Calculated properties

When the reaction Zr(C2H5)2* + F* + C2H6(g) → Zr(C2H5)3* + HF(g) at the added Zr atom (originally bonded to 6 F) on β-ZrF4(100) carrying one extra ZrF4 formula unit (simulation cell with a 1.54 nm² cross-section parallel to the surface) is calculated with HSE06-D3(BJ)//r2SCAN+rVV10 (remark: not checked against measurements), the ligand uptake energy (negative = exothermic) is 2.91 eV.
We ran r2SCAN ΔSCF on r2SCAN+rVV10 geometries on an O atom (in O4Ru; bonded to Ru; one of 2 alike) of reacted RuO4 (turned into CH3O4Ru (with CH3 from the slab, on Si)) on amorphous SiO2 with a surface Si-CH3 density of 4.1 nm⁻² (0.69 nm⁻² coverage) (remark: its lab check passed, but had no case like this; one small patch, and a learned potential made the glass; other products may be lower; less sure, as electrons probably drifted into a level that the hole pulls down) and found that its O 1s core-electron binding energy (CEBE) from the adsorbate-free substrate's vacuum level on a scale anchored to one measured line is 537.00 eV, its binding energy offset of the oxygen 1s photoemission peak from the substrate's own peak is -0.33 eV and its final-state (screening) contribution to the O 1s binding energy shift from the substrate line is -1.64 eV.
When tetrakis(ethylmethylamido)hafnium adsorbed on a full inhibitor layer of acetylacetone (enol) (bound by Hacac + OH* → C5H7O2* + H2O; 3.3 per nm²), less one molecule per cell, on a-HfO2 (6.7 OH/nm²) (cell footprint 1.19 nm²) is calculated with optB88-vdW//r2SCAN+rVV10 (remark: not checked against measurements; crowded by its periodic images; one patch of a glass that a learned potential made), the molecular ΔE_ads (negative for binding) is -1.33 eV.
We ran B2GP-PLYP-D3(BJ)//ωB97X-D3(BJ) on the gas-phase dissociative ionization e⁻ + GeH3(OMe) → GeH2(OMe) + H⁺ + 2 e⁻ (remark: not checked against measurements) and found that its thermochemical threshold E_th(0 K) is 17.03 eV.
We ran GGA-PBEsol on Ir_2/F-TiN(111) (full F layer on the next N sites) (lowest-energy structure found, surface reactions included) (remark: the same calculation in r2SCAN+rVV10 missed its lab check; it reacts with the surface, and a lower structure may well be missing; an idealized termination) and found that its E_b = [n E_adatom/slab − E_cluster/slab − (n − 1) E_slab]/n is 0.21 eV, its E/atom above the bulk metal is 2.75 eV and its average binding energy per atom of the supported cluster, free-atom reference (positive = bound) is 5.62 eV.
We ran B2GP-PLYP-D3(BJ)//ωB97X-D3(BJ) on the gas-phase dissociative electron attachment e⁻ + PMe2(NHMe) → PMe(NHMe)⁻ + CH3 (remark: not checked against measurements) and found that its thermochemical threshold E_th(0 K) is 2.51 eV.
When RhCl(PF3)2 adsorbed on Rh(111) precovered with 6.4 CH3 per nm² (1.57 nm² cell) is calculated with rev-vdW-DF2, the minimum Rh-Rh bond length between adsorbate and surface is 2.61 Å, the minimum adsorbate–surface Cl–Rh distance is 2.40 Å, the rhodium–chlorine bond length in the adsorbate is 2.48 Å, the largest Rh-P bond length inside the adsorbate is 2.19 Å and the largest F-P bond length inside the adsorbate is 1.60 Å.
When the gas-phase dissociative ionization e⁻ + SeHBr → SeBr + H⁺ + 2 e⁻ is calculated with PBE0-D3(BJ)//ωB97X-D3(BJ) (remark: not checked against measurements), the thermochemical threshold E_th(0 K) is 16.52 eV.
When B1 ZnO is calculated with G0W0@PBEsol on r2SCAN+rVV10 geometries (remark: not checked against measurements), the calculated E_g is 2.67 eV. As measured, ZnO (phase not stated) has a band gap of 3.2 eV (near room temperature).
We ran r2SCAN ΔSCF on a Ga atom (neighbours O at 1.85, 1.88, 2.02 and 2.09 Å; H at 1.68 Å; nearest metal Zn at 3.13 Å; 1.68 Å from the defect) at an O vacancy holding one H (charge -1; as H on metal; the missing O was bonded to 1 In, 1 Ga and 1 Zn; nearest metals Zn at 1.5 Å, Ga at 1.9 Å, In at 2.2 Å, Zn at 2.7 Å and In at 3.1 Å) in low-density a-InGaZnO4 model with ρ = 5.24 g·cm⁻³ (remark: not checked against measurements; a learned potential made the glass; metals trap two of the electrons, and in HSE06 such forms are almost never as stable as charge +1; without the cell's charged background, about 0.2 eV higher per unit of positive charge) and found that its Ga 2p chemical shift in binding energy, referenced to the average of all Ga sites in the defect-free film is -0.11 eV.
When an O atom (bonded to 2 In and 2 Ga; 2.61 Å from the defect) at interstitial H (charge -1; as H on metal; nearest metals Ga at 1.8 Å, In at 1.9 Å, In at 2.7 Å, Ga at 2.9 Å and Ga at 3.4 Å) in amorphous In-Ga oxide (In:Ga = 1:2) is calculated with LAK on r2SCAN geometries (remark: such values missed their lab check; a learned potential made the glass; usually not the lowest form at this charge), the ¹⁷O QCC (C_Q) is -1.97 MHz.
We ran RPBE//rev-vdW-DF2 on the reaction cymene* → cyclo[C(C(CH3)2)CHCHC(CH3)CHCH]* + H* on Ru(0001) (cymene: p-cymene) and found that its E_TS − E_IS, with the adsorbed reactant as initial state is 0.24 eV and its transition-state energy relative to the gas-phase reactant is 0.12 eV.
When dissociative attachment of a free electron to an isolated CS molecule to form C⁻ and S is calculated with ωB97M-V//ωB97X-D3(BJ) (remark: not checked against measurements), the thermochemical threshold E_th(0 K) is 6.02 eV.
When isolated Au atom on substrate-free 1H-WSe2 single layer with a same-side Se vacancy pair on nearest-neighbour sites of the upper face is calculated with r2SCAN+rVV10 (remark: this method missed its lab check), the binding energy at the most stable site, relative to the free atom (positive = bound) is 3.35 eV, the E_TS − E_free atom for penetration through the sheet is 1.23 eV, the energy at the most stable site relative to bulk Au is 0.46 eV, the E_TS for penetration vs. bulk Au is 5.04 eV, the energy relative to an adatom on the pristine sheet at its deepest site is -2.41 eV and the transition-state energy for passing through the sheet, relative to an adatom on the pristine sheet is 2.18 eV.
We ran rev-vdW-DF2 on dissociation of adsorbed SiIN(CH3)2 into SiN(CH3)2* and I* on Si-terminated t-MoSi2(112) (tetragonal) and found that its length of the breaking Si-I bond in the transition state is 2.68 Å, its imaginary frequency of the transition state (magnitude, rigid slab) is 28 cm⁻¹, its net Bader charge of the adsorbate at the transition state is -0.50 e and its E_ZPE(TS) − E_ZPE(IS) is -0.01 eV.
When the removal of one chlorine atom from an isolated NbCl5(NH3) molecule to leave NbCl4(NH3) is calculated with B2GP-PLYP-D3(BJ)//ωB97X-D3(BJ) (remark: not checked against measurements), the BDE(0 K) is 3.09 eV.
We ran B3LYP-D4/C-PCM on the initial intermediate in the scission of the Si-N bond of Si(NH2)2F-NH2, a molecular model of silicon nitride, by HF(aq) (3 further explicit waters, etchant at 1 mol/L, associative path; at this point: adduct) and found that its r(Si–N_leaving) is 1.738 Å.
We ran r²SCAN on Ru on B's site in cubic BAs (F-43m) (charge +1) and found that its Ru off-centering distance d_off is 0.00 Å.
When an O vacancy near the interface of amorphous SiO2 on amorphous InGaZnO4 (1.6 Å into the amorphous SiO2 from interface 1) is calculated with TASK (remark: one site in one model; shallow levels aren't counted), the stable charge state at the a-InGaZnO4 VBM is 2 e and the charge state of lowest formation energy at the conduction band minimum of amorphous InGaZnO4 is 0.00 e.
We ran r²SCAN on layered hexagonal (held flat) Al0.67Sc0.33N with La on 16.7% of the cation sites (clamped to the wurtzite phase's (0001) plane at -2% biaxial strain, one quasi-random Al24Sc16La8N48 cell) (remark: not checked against measurements) and found that its unit-cell dimension a is 3.354 Å and its c-axis lattice constant is 5.143 Å.
When the initial uptake of tricarbonyl(trimethylenemethane)ruthenium after the inhibitor pyrrole (100 Pa; a full layer wherever it stays) on TiN(100) (bare) versus OH-terminated a-SiO2 at 4.1 per nm² (precursor partial pressure 10 Pa) is calculated with transition-state theory on optB88-vdW//r2SCAN+rVV10 (no better than guessing on published processes) (remark: r2SCAN+rVV10 missed its lab check on sticking probabilities; first steps on ideal surfaces, not a film's selectivity; one patch of a glass that a learned potential made; the limits are for a further step that takes 1 s or no time; the reference surface relaxed to a lower form; the slab has a lower form; this approach missed its lab check on selectivity; uptake on SiO2 is rough; uptake on TiN(100) is rough), the lower end of the estimated range of log10 of the TiN(100) versus SiO2 uptake-rate ratio at 150 °C is -17.9, the lower end of the estimated range of log10 of the TiN(100) versus SiO2 uptake-rate ratio at 250 °C is -15.6, the lower end of the estimated range of log10 of the TiN(100) versus SiO2 uptake-rate ratio at 350 °C is -13.2, the upper bound on log10(r_TiN(100)/r_SiO2) at 150 °C is -11.8, the upper bound on log10(r_TiN(100)/r_SiO2) at 250 °C is -7.6 and the upper bound on log10(r_TiN(100)/r_SiO2) at 350 °C is -4.4.
When N on O's site in amorphous In-Ga-Zn oxide (In:Ga:Zn = 3:2:1) (at an O site originally bonded to Ga at 1.89 Å, Zn at 1.94 Å, In at 2.18 Å, In at 2.49 Å) is calculated with HISS (remark: a learned potential made the glass; not checked against measurements, and a related check on crystals missed; a single hole may be bound too weakly; one site in one model), the effective correlation energy U is 0.44 eV.
When the recoil ejection of Cu from the surface of initially clean Cu(111) surface with H at a coverage of 13.7 × 10¹⁴ cm⁻² (kick along the outward normal to the Cu atom, which has 9 Cu-Cu and 3 Cu-H bonds to the surface and lies 0.79 Å below the highest atom, 0.66 nm² cell at 0 K) is calculated with r²SCAN, the mean length of its Cu-Cu bonds to the surface (before the kick) is 2.58 Å, the mean length of its Cu-H bonds to the surface (before the kick) is 1.74 Å, the pre-recoil Bader charge Q_B of the Cu that receives the kick is 0.25 e, the mean Bader charge ⟨q_Cu⟩ of its bonding partners before the recoil is 0.11 e and the mean Bader charge ⟨q_H⟩ of its bonding partners before the recoil is -0.25 e.
We ran ωB97X-D3(BJ) on gaseous Nb(NMe2)5 (name: pentakis(dimethylamido)niobium) and found that its ZPE is 11.243 eV.